DFT results

crystal & symmetry & system & theory & remark & result \\
\hline
ZrTi2 (11-20) & P-6m2 & t_film = 9.4 Å & DFT-PBEsol & - & density of states within about 0.2 eV of the Fermi energy 1.551 states/eV per atom \\
Sn3S2Se4 & C2/m & - & r2SCAN+D3(BJ) & - & mean interlayer spacing ⟨d⟩ 6.166 Å \\
NbAl & Cmmm & - & PET-OMat-S (machine-learned potential) & - & E_form -0.3 eV/atom \\
SnSi2Ge3 & P3m1 & neutral O_i defect, 24 atoms per supercell & DFT (LDA) & - & density of states within about 0.4 eV of the Fermi energy 0.078 states/eV per atom \\
ordered Zr0.5Hf0.5Si & P21/m & - & PET-OMAD-S (machine-learned potential) & - & E_form -1.0 eV/atom \\
rhombohedral antimony telluride & - & neutral Sb_i defect, 35-atom host supercell, Sb-rich regime & rev-vdW-DF2 & doubtful & ΔEf 2.0 eV \\
NiAl3 & C2/m & (010) surface, 5.6 Å film & EAM (force field) & - & surface energy per unit area 1.2 J m⁻² \\
PdPb2Sn2 & P2/c & - & DFT-PBE & - & E_form -0.2 eV/atom \\
AsPTe3 & C2/m & ultrathin sheet, 2-layer & HSE06@PBE & - & ionization potential (IP) 4.7 eV \\
CaFCl & Pmmn & Se_Cl defect, doped with 25% selenium and biaxially strained by +1.2% in the (100) plane & DFT-PBE & - & a 3.949 Å; cell parameter along the b axis 3.952 Å; c 7.042 Å; mean dopant-site bond length (CN = 13) 3.226 Å; change in average atomic volume 1.846 % \\
ordered TiSi0.5Ge0.5 (100) & C2/m & t_film = 4.4 Å & DFT-PBE & - & WF 3.6 eV \\
NbSnPtSe5S & - & ultrathin sheet & DFT-PBEsol & - & mixing energy relative to isostructural NbSnPtS6 and NbSnPtSe6 sheets -1.112 meV atom⁻¹ \\